Calculated properties

crystal; symmetry; method; result
Sr2ThHfP4; P2/m, No. 10; r²SCAN+rVV10; "field gradient Vzz (Th) 5.87 ×10²¹ V/m²; field gradient's asymmetry (Th) 0.27; quadrupole coupling size (Th) 442 MHz; highest NQR line (Th) 131 MHz; field gradient Vzz (Hf) -5.43 ×10²¹ V/m²; field gradient's asymmetry (Hf) 0.14"
Y2Pt4SnGe3; P-4m2, No. 115; r²SCAN; "field gradient Vzz (Y) 3.35 ×10²¹ V/m²; field gradient's asymmetry (Y) 0.22; field gradient Vzz (Sn) -11.9 ×10²¹ V/m²; field gradient's asymmetry (Sn) 0.00"
Ca2Ag3AlGe4; P-4m2, No. 115; r²SCAN; "field gradient Vzz (Ca) 1.20 ×10²¹ V/m²; field gradient's asymmetry (Ca) 0.17; quadrupole coupling size (Ca) 1.18 MHz; highest NQR line (Ca) 0.252 MHz; field gradient Vzz (Al) -1.01 ×10²¹ V/m²; field gradient's asymmetry (Al) 0.00"
La2YbS4; I-42d, No. 122; r²SCAN; "field gradient Vzz (La) 7.00 ×10²¹ V/m²; field gradient's asymmetry (La) 0.22; quadrupole coupling size (La) 34.9 MHz; highest NQR line (La) 7.43 MHz; field gradient Vzz (S) -1.56 ×10²¹ V/m²; field gradient's asymmetry (S) 0.84"
ScMnGa5; P4/mmm, No. 123; r²SCAN; "field gradient Vzz (Sc) -1.55 ×10²¹ V/m²; field gradient's asymmetry (Sc) 0.00; quadrupole coupling size (Sc) 8.22 MHz; highest NQR line (Sc) 1.76 MHz; field gradient Vzz (Mn) 0.58 ×10²¹ V/m²; field gradient's asymmetry (Mn) 0.00"
C7H6BFO2; P-1, No. 2; r²SCAN+rVV10; "field gradient Vzz (B) 2.84 ×10²¹ V/m²; field gradient's asymmetry (B) 0.59; quadrupole coupling size (B) 2.79 MHz; highest NQR line (B) 1.47 MHz; field gradient Vzz (F) 27.1 ×10²¹ V/m²; field gradient's asymmetry (F) 0.19"
HfWMn; Imma, No. 74; r²SCAN; "field gradient Vzz (Hf) -4.87 ×10²¹ V/m²; field gradient's asymmetry (Hf) 0.98; quadrupole coupling size (Hf) 397 MHz; highest NQR line (Hf) 76.3 MHz; field gradient Vzz (W) 8.24 ×10²¹ V/m²; field gradient's asymmetry (W) 0.26"
AgMn2InSe4; I-42m; r²SCAN+rVV10; "field gradient Vzz (Ag) 0.53 ×10²¹ V/m²; field gradient's asymmetry (Ag) 0.00; field gradient Vzz (Mn) 1.07 ×10²¹ V/m²; field gradient's asymmetry (Mn) 0.00; quadrupole coupling size (Mn) 8.55 MHz; highest NQR line (Mn) 2.56 MHz"
Sc8Fe2In; Imm2, No. 44; r²SCAN; "field gradient Vzz (Fe) 1.92 ×10²¹ V/m²; field gradient's asymmetry (Fe) 0.51; field gradient Vzz (In) -5.13 ×10²¹ V/m²; field gradient's asymmetry (In) 0.33; quadrupole coupling size (In) 95.8 MHz; highest NQR line (In) 15.8 MHz"
Mg4SnSi; P4/mmm; r²SCAN; "field gradient Vzz (Si) -0.65 ×10²¹ V/m²; field gradient's asymmetry (Si) 0.00"
VFe6Sn; P4/mmm, No. 123; r²SCAN; "field gradient Vzz (V) 0.52 ×10²¹ V/m²; field gradient's asymmetry (V) 0.00; quadrupole coupling size (V) 0.654 MHz; highest NQR line (V) 0.140 MHz; field gradient Vzz (Sn) 1.16 ×10²¹ V/m²; field gradient's asymmetry (Sn) 0.00"
Sc3Ag2In3; P-62m; r²SCAN; "field gradient Vzz (In) -9.43 ×10²¹ V/m²; field gradient's asymmetry (In) 0.10; quadrupole coupling size (In) 176 MHz; highest NQR line (In) 29.3 MHz"
Y4GaPS2; P2/m; r²SCAN; "field gradient Vzz (Ga) 8.30 ×10²¹ V/m²; field gradient's asymmetry (Ga) 0.27; quadrupole coupling size (Ga) 34.3 MHz; highest NQR line (Ga) 17.4 MHz; field gradient Vzz (P) 1.06 ×10²¹ V/m²; field gradient's asymmetry (P) 0.29"
LaRuPO; P4/nmm; r²SCAN; "field gradient Vzz (La) 1.51 ×10²¹ V/m²; field gradient's asymmetry (La) 0.00; quadrupole coupling size (La) 7.54 MHz; highest NQR line (La) 1.62 MHz; field gradient Vzz (Ru) 5.12 ×10²¹ V/m²; field gradient's asymmetry (Ru) 0.00"
FeRh5Zn2B2; P4/mbm; r²SCAN; "field gradient Vzz (B) 0.43 ×10²¹ V/m²; field gradient's asymmetry (B) 0.70; quadrupole coupling size (B) 0.425 MHz; highest NQR line (B) 0.229 MHz"
VMn2CoIr2Ga2; P-4m2, No. 115; r²SCAN; "field gradient Vzz (Ga) 1.21 ×10²¹ V/m²; field gradient's asymmetry (Ga) 0.87; quadrupole coupling size (Ga) 5.01 MHz; highest NQR line (Ga) 2.80 MHz"
Cu2FeScO4; P-3m1; r²SCAN+U; "field gradient Vzz (Cu) -8.42 ×10²¹ V/m²; field gradient's asymmetry (Cu) 0.02; quadrupole coupling size (Cu) 44.8 MHz; highest NQR line (Cu) 22.4 MHz; field gradient Vzz (Fe) 4.64 ×10²¹ V/m²; field gradient's asymmetry (Fe) 0.01"
ScRh2Cu; P4/mmm, No. 123; r²SCAN; "field gradient Vzz (Sc) -0.36 ×10²¹ V/m²; field gradient's asymmetry (Sc) 0.00; quadrupole coupling size (Sc) 1.89 MHz; highest NQR line (Sc) 0.406 MHz; field gradient Vzz (Rh) -6.53 ×10²¹ V/m²; field gradient's asymmetry (Rh) 0.20"
CoPtSnO6; P42nm; r²SCAN+U; "field gradient Vzz (Co) 17.8 ×10²¹ V/m²; field gradient's asymmetry (Co) 0.10; quadrupole coupling size (Co) 181 MHz; highest NQR line (Co) 38.6 MHz; field gradient Vzz (Sn) 8.06 ×10²¹ V/m²; field gradient's asymmetry (Sn) 0.31"
LiAgCo2F8; Cmmm; r²SCAN+U; "field gradient Vzz (Li) -0.084 ×10²¹ V/m²; field gradient's asymmetry (Li) 0.00; quadrupole coupling size (Li) 0.081 MHz; highest NQR line (Li) 0.041 MHz; field gradient Vzz (Ag) -6.44 ×10²¹ V/m²; field gradient's asymmetry (Ag) 0.55"
Ti5InBi2; I4/mcm; r²SCAN; "field gradient Vzz (In) 4.94 ×10²¹ V/m²; field gradient's asymmetry (In) 0.00; quadrupole coupling size (In) 92.2 MHz; highest NQR line (In) 15.4 MHz; field gradient Vzz (Bi) 30.9 ×10²¹ V/m²; field gradient's asymmetry (Bi) 0.49"
SrAuAl6; P4/mmm, No. 123; r²SCAN; "field gradient Vzz (Sr) 3.01 ×10²¹ V/m²; field gradient's asymmetry (Sr) 0.00; quadrupole coupling size (Sr) 22.2 MHz; highest NQR line (Sr) 3.70 MHz"
Ti4Au3Sn2; C2/m; r²SCAN; "field gradient Vzz (Sn) -20.1 ×10²¹ V/m²; field gradient's asymmetry (Sn) 0.65"
Sr5Ga2Bi6; Pbam; r²SCAN+rVV10; "field gradient Vzz (Ga) 4.34 ×10²¹ V/m²; field gradient's asymmetry (Ga) 0.13; quadrupole coupling size (Ga) 18.0 MHz; highest NQR line (Ga) 9.01 MHz"
Nb3SIBr3Cl3; P3m1; r²SCAN+rVV10; "field gradient Vzz (Nb) -10.8 ×10²¹ V/m²; field gradient's asymmetry (Nb) 0.05; quadrupole coupling size (Nb) 83.9 MHz; highest NQR line (Nb) 14.0 MHz; field gradient Vzz (S) -2.19 ×10²¹ V/m²; field gradient's asymmetry (S) 0.00"
HgCr2Se4; Fd-3m; r²SCAN; "field gradient Vzz (Hg) 0.00 ×10²¹ V/m²; field gradient Vzz (Cr) -1.20 ×10²¹ V/m²; field gradient's asymmetry (Cr) 0.00; quadrupole coupling size (Cr) 4.34 MHz; highest NQR line (Cr) 2.17 MHz; field gradient Vzz (Se) 11.1 ×10²¹ V/m²"
Zr10Sn3Bi3; P-62m, No. 189; r²SCAN; "field gradient Vzz (Sn) 11.2 ×10²¹ V/m²; field gradient's asymmetry (Sn) 0.81; field gradient Vzz (Bi) -23.7 ×10²¹ V/m²; field gradient's asymmetry (Bi) 0.70; quadrupole coupling size (Bi) 242 MHz; highest NQR line (Bi) 38.7 MHz"
ZrPd6Pt2; C2/m, No. 12; r²SCAN; "field gradient Vzz (Zr) 3.37 ×10²¹ V/m²; field gradient's asymmetry (Zr) 0.07; quadrupole coupling size (Zr) 14.3 MHz; highest NQR line (Zr) 4.30 MHz"
Cs3NaPt2(CN)8·3H2O; C2/c, No. 15; r²SCAN+rVV10; "field gradient Vzz (Na) -1.11 ×10²¹ V/m²; field gradient's asymmetry (Na) 0.53; quadrupole coupling size (Na) 2.80 MHz; highest NQR line (Na) 1.46 MHz"
Na2AgICl6; P1, No. 1; r²SCAN+rVV10; "field gradient Vzz (Ag) -12.7 ×10²¹ V/m²; field gradient's asymmetry (Ag) 0.61; field gradient Vzz (I) -172 ×10²¹ V/m²; field gradient's asymmetry (I) 0.09; quadrupole coupling size (I) 2866 MHz; highest NQR line (I) 858 MHz"
LaSc4Se6; Cmcm, No. 63; r²SCAN; "field gradient Vzz (La) 12.3 ×10²¹ V/m²; field gradient's asymmetry (La) 0.70; quadrupole coupling size (La) 61.1 MHz; highest NQR line (La) 12.4 MHz"
Sn2Nb2O7; C2/m, No. 12; r²SCAN; "field gradient Vzz (Sn) -20.4 ×10²¹ V/m²; field gradient's asymmetry (Sn) 0.18; field gradient Vzz (Nb) -5.65 ×10²¹ V/m²; field gradient's asymmetry (Nb) 0.78; quadrupole coupling size (Nb) 43.7 MHz; highest NQR line (Nb) 6.91 MHz"